We ran r2SCAN on CaZnO<sub>2</sub> (I4<sub>1</sub>/amd) and found that its density is 4.794 g/cm³, its mean distance to the nearest neighbour is 2.080 Å, its lattice constant a is 4.690 Å, its lattice constant c is 8.656 Å and its mean distance from the Ca site to its 6 nearest neighbours is 2.345 Å.